Simulation summary

Formula; Symmetry; Case; Theory; Mean distance from Cl to 2 O neighbours (for the defect's Cl) [Å]
monoclinic ZrO2; P21/c; Cl on O's site next to Mg on Zr's site, charge +3, at a 3-fold site of O, C1 symmetry; RPBE at r²SCAN's lattice; 1.676